Formula & Space group & Case & Functional & Remark & Density of states within about 0.4 eV of the Fermi level [states/eV per atom] \\
\hline
NbMoSSe$_{3}$ & Pmm2 & - & DFT (LDA) & - & 0.462 \\
Hf$_{2}$Co$_{4}$SiGe & P4/mmm & superlattice with a 1 + 1 repeat & DFT-r2SCAN & - & 0.678 \\
Bi$_{4}$O$_{4}$TeS & P4/mmm & superlattice with a 1 + 1 repeat & DFT-PBEsol & - & 0.053 \\
Au$_{2}$Ni$_{2}$Pd$_{2}$InGe & P3m1 & superlattice with a 1 + 1 repeat & DFT-PBEsol & doubtful & 0.782 \\